Calculated properties

- Pd3S [#63], antimony incorporated on the palladium sublattice (Sb_Pd) (10-fold site), doped with 4.17% antimony: DFT (r2SCAN) DOS within ~0.4 eV of E_F 0.515 states/eV per atom